Computed values

Formula	Symmetry	Case	Functional	Remark	Result
Mg5TeSe4	Immm	-	r2SCAN	-	atomic volume 22 A^3/atom
Y₂SnTe₄	Cm	pressure: 2 GPa	HSE06	-	atomic volume 33 A^3/atom
Ag₂CdSnS₂Se₂	Ama2	-	WC	doubtful: it includes the strain energy of another functional's geometry	ΔH_f -0.2 eV atom⁻¹
CaCdCu₄O₆	Pmm2	+1% (001) biaxial strain	r2SCAN	-	length of lattice vector a 4.072 Å; unit-cell parameter b 10.21 Å; unit-cell edge length c 3.494 Å; ρ_calc 5.747 g/cm³; average nearest-neighbor distance 1.941 Å; shortest O–neighbor distance in the first coordination shell 1.868 Å